We ran r2SCAN+rVV10 on rev-vdW-DF2 geometries on an ordered monolayer of the alcohol C18H38O (R-OH → RO* + H*, R = octadecyl, H* on a surface anion) on bare rutile GeO2(110) (4.2 molecules per nm², 3 per cell) (remark: not checked against measurements; sensitive to the slab's thickness; protons moved, so the layer isn't quite the equation's product) and found that its reaction energy per molecule relative to the uncoated surface and gas-phase molecules (negative = favorable) is -2.93 eV.